transition-state theory on rev-vdW-DF2//r²SCAN+rVV10 gives the reaction [C6H5S]* + MoCl5 → Cl* + [C6H5S]MoCl4 at a full inhibitor layer of benzenethiol (bound by PhSH + NH2* → C6H5S* + NH3; 3.4 per nm²) on amorphous Si3N4 with 4.3 NH2 and 4.3 NH per nm² (1.16 nm² cell, gas at 10 Pa) (remark: not checked against measurements; from a constrained structure, not a true saddle; its edge-sharing tetrahedra may be unusually reactive; one patch of a glass that a learned potential made; the slab has a lower form; with estimated vibrations) a log10(net TOF / s⁻¹) at 250 °C, without competing reactions of -10.2, a log10(net TOF / s⁻¹) at 400 °C, without competing reactions of -8.4 and a log10(net TOF / s⁻¹) at 550 °C, without competing reactions of -7.2.

RPBE gives a pseudomorphic Ru overlayer on Au(110) (remark: the same calculation in r2SCAN+rVV10 missed its lab check on wetting; two layers have merged into one denser, buckled layer) a per-atom energy of added monolayer 3 with the unstrained bulk metal as zero of 0.13 eV.

r²SCAN+rVV10 gives a free-standing (001) slab of polar orthorhombic (Pca21) Hf0.5Zr0.5O2 with 8 cation layers (1 O²⁻ per 53 Å² in excess on the positive surface with an equal deficit on the negative surface, 1×2 cell, Hf and Zr occupying alternate planes, polar along c) (remark: not checked against measurements) a cation sublattice layer spacing L7–L8 (L1 at the positive face of the polarization P) of 2.550 Å.

harmonic transition-state theory on r²SCAN+rVV10//rev-vdW-DF2 predicts that MoBr3(ads) → MoBr2(ads) + Br(ads) on Si-terminated Mo3Si(110) (remark: the same calculation in rev-vdW-DF2 missed its lab check on barriers) has a decadic logarithm of the forward rate coefficient in s⁻¹ at 200 °C of 10.1, a decadic logarithm of the forward rate coefficient in s⁻¹ at 300 °C of 10.5, a decadic logarithm of the forward rate coefficient in s⁻¹ at 400 °C of 10.8 and a log10 of the backward rate constant in site⁻¹ s⁻¹ at 300 °C and unit coverages of 10.7.

r²SCAN-D4//PBE0-D3(BJ) predicts that the gas-phase reaction PtMe2(cod) + H2O → PtMe(OH)(cod) + CH4 (cod: 1,5-cyclooctadiene) (remark: not checked against measurements; the barrier from the reactants' complex may be much higher) has an enthalpy of activation at 298 K (one step, relative to separated reactants) of 110.6 kJ/mol.

HSE06 on r²SCAN geometries gives an O atom (bonded to 2 Ga; to 4 Ga without the defect; 1.98 Å from the defect) at an O vacancy (charge +2; the missing O was bonded to 4 Ga; nearest metals Ga at 1.9 Å, Ga at 2.1 Å, Ga at 2.4 Å, Ga at 2.6 Å and Ga at 3.1 Å) in am-Ga2O3 (remark: such values missed their lab check; a learned potential made the glass) a ¹⁷O QCC (C_Q) of 5.02 MHz.

DD-r²SCAN gives Si_Ga–Va_As in zinc-blende AsGa (total spin moment of 0 μB in the 0 charge state and 1 μB in the -1 charge state) (remark: the same atoms are lower as another defect) a mass-weighted structural difference ΔQ = (Σ mi ΔR_i²)^½ between charge states 0 and -1 of 5.41 amu^½ Å and a largest atomic displacement between the 0 and -1 charge states of 0.60 Å.

binary-encounter-Bethe (BEB) theory on Hartree-Fock orbitals with an ωB97M-V threshold gives gaseous SiF4 (name: silicon tetrafluoride) (remark: not checked against measurements; its ionization threshold is unsure) an electron-impact ionization rate constant (Maxwellian EEDF, Te = 2 eV) of 6e-18 m³/s, an electron-impact ionization rate constant (Maxwellian EEDF, Te = 3 eV) of 1.3e-16 m³/s, an electron-impact ionization rate constant (Maxwellian EEDF, Te = 5 eV) of 2e-15 m³/s and an electron-impact ionization rate constant (Maxwellian EEDF, Te = 10 eV) of 1.9e-14 m³/s.

r2SCAN gives the Ru-H pair (Ru on Al's site and interstitial H) in Al (Fm-3m) (108-site supercell) (remark: not checked against measurements) an Eb of the most stable configuration found (Eb > 0 for attraction) of 0.084 eV.

r²SCAN+rVV10 predicts that the reaction Te (adatom) + As (top layer) → Te (top layer) + As (adatom) (an adatom's exchange into the top layer) on clean GaAs (110) facet (1.35 nm² surface cell) has a ΔZPE of reaction of -0.01 eV.

transition-state theory on optB88-vdW//r²SCAN+rVV10 gives WF6 adsorbed on clean Co(0001) (10 Pa gas pressure, 0.84 nm² cell) (remark: not checked against measurements) a log₁₀ of the equilibrium fractional surface coverage of the undissociated molecule at 250 °C, reactions excluded of -10.5.

HSE06 on r²SCAN geometries predicts that a Zn atom (neighbours O at 1.97, 2.01, 2.03 and 2.18 Å; nearest metal Ga at 2.98 Å; 2.59 Å from the defect) at interstitial H (charge 0; as H on metal; nearest metals Ga at 1.9 Å, Zn at 2.6 Å, Ga at 2.7 Å, Ga at 2.8 Å and In at 2.9 Å) in amorphous In-Ga-Zn oxide (In:Ga:Zn = 2:1:1) (remark: a learned potential made the glass; this form is never the stable one in HSE06) has a s-like net spin within the atom's PAW radius of -0.002 electrons, an on-site p spin magnetisation within the PAW radius of -0.003 electrons and a d spin density integrated over the atom's PAW sphere of 0.001 electrons.